{"formula": "ZnHg2S3", "sg": "Cmc2_1", "case": "(100) surface, 6.0 Å slab", "xc": "PET-OMat-S (machine-learned potential)", "surface energy per unit area [J/m²]": 0.19}
{"formula": "CsYbI3", "sg": "Pnma", "case": "(100) surface, 8.6 Å film", "xc": "HSE06 hybrid DFT", "remark": "doubtful: it includes the strain energy of another functional's geometry", "surface energy per unit area [J/m²]": 0.16}
{"formula": "WNbGe4", "sg": "C2/m", "case": "(110) surface, 6.2 Å slab", "xc": "MACE-MPA-0 (machine-learned potential)", "surface energy per unit area [J/m²]": 1.48}
{"formula": "Cd3MgSSe3", "sg": "Cm", "case": "(010) surface, 10.6 Å slab", "xc": "PET-MAD-S 1.6 (machine-learned potential)", "surface energy per unit area [J/m²]": 0.38}
{"formula": "RhFeBaP2", "sg": "I-4m2", "case": "(100) surface, 7.7 Å slab", "xc": "DFT (PBEsol)", "surface energy per unit area [J/m²]": 1.41}
{"formula": "GaAu2BaSi", "sg": "P4/nmm", "case": "(100) surface, 4.5 Å slab", "xc": "r2SCAN meta-GGA", "surface energy per unit area [J/m²]": 0.67}
{"formula": "Sn6Cu2Au3Co", "sg": "C2/m", "case": "(100) surface, 13.0 Å slab", "xc": "r2SCAN meta-GGA", "surface energy per unit area [J/m²]": 0.90}
{"formula": "Ga3NbTi4", "sg": "I4/mmm", "case": "(100) surface, 10.9 Å slab", "xc": "r2SCAN+SOC", "remark": "doubtful: it includes the strain energy of another functional's geometry", "surface energy per unit area [J/m²]": 1.94}
{"formula": "In2S3", "sg": "R-3c", "case": "(11-20) surface, 9.9 Å film", "xc": "DFT (PBEsol)", "surface energy per unit area [J/m²]": 0.55}
{"formula": "lithium ozonide", "sg": "Imm2", "case": "(010) surface, 7.5 Å slab", "xc": "r2SCAN meta-GGA", "surface energy per unit area [J/m²]": 0.56}
{"formula": "iridium trioxide", "sg": "R-3c", "case": "(11-20) surface, 7.2 Å slab", "xc": "HSE06 hybrid DFT", "remark": "doubtful: it includes the strain energy of another functional's geometry", "surface energy per unit area [J/m²]": 0.66}
{"formula": "Ru2CoAl3", "sg": "P-3m1", "case": "(10-10) surface, 10.8 Å film", "xc": "MACE-MPA-0 (machine-learned potential)", "surface energy per unit area [J/m²]": 2.57}
{"formula": "Zn2Mg3Sr4", "sg": "C2/m", "case": "(110) surface, 4.3 Å slab", "xc": "r2SCAN+rVV10", "surface energy per unit area [J/m²]": 0.68}
{"formula": "ilmenite-type zinc metastannate", "sg": "R-3", "case": "(0001) surface, 9.4 Å slab", "xc": "DFT (PBEsol)", "surface energy per unit area [J/m²]": 0.47}
{"formula": "ThFr2I6", "sg": "P-3m1", "case": "(10-10) surface, 7.3 Å slab", "xc": "PET-MAD-S 1.6 (machine-learned potential)", "surface energy per unit area [J/m²]": 0.10}
{"formula": "L12 CuAu3", "case": "(311) surface, 7.2 Å slab", "xc": "WC", "remark": "doubtful: it includes the strain energy of another functional's geometry", "surface energy per unit area [J/m²]": 1.63}
{"formula": "VTiO4", "sg": "C222_1", "case": "(110) surface, 9.2 Å slab", "xc": "SevenNet-0 (machine-learned potential)", "surface energy per unit area [J/m²]": 0.62}
{"formula": "GaPt8", "sg": "I4/mmm", "case": "(100) surface, 8.3 Å slab", "xc": "DFT (PBEsol)", "surface energy per unit area [J/m²]": 2.36}
{"formula": "Sc4RhPd2Ag", "sg": "R-3m", "case": "(10-10) surface, 4.0 Å film", "xc": "r2SCAN+D3(BJ)", "remark": "doubtful: it includes the strain energy of another functional's geometry", "surface energy per unit area [J/m²]": 1.75}
{"formula": "imiterite (HgAg2S2)", "sg": "P2_1/c", "case": "(100) surface, 11.6 Å slab", "xc": "PET-MAD-S 1.6 (machine-learned potential)", "surface energy per unit area [J/m²]": 0.42}
{"formula": "Ni6PdFe2", "sg": "C2/m", "case": "(001) surface, 21.4 Å slab", "xc": "HSE06 hybrid DFT", "remark": "doubtful: it includes the strain energy of another functional's geometry", "surface energy per unit area [J/m²]": 2.26}
{"formula": "Ga3NPAs", "sg": "Imm2", "case": "(010) surface, 3.7 Å film", "xc": "r2SCAN meta-GGA", "surface energy per unit area [J/m²]": 0.57}
{"formula": "SnAuCa4N2", "sg": "Amm2", "case": "(110) surface, 7.1 Å slab", "xc": "DFT (PBEsol)", "surface energy per unit area [J/m²]": 1.03}
{"formula": "RhV", "sg": "P4/mmm", "case": "(110) surface, 3.8 Å slab", "xc": "r2SCAN meta-GGA", "surface energy per unit area [J/m²]": 2.74}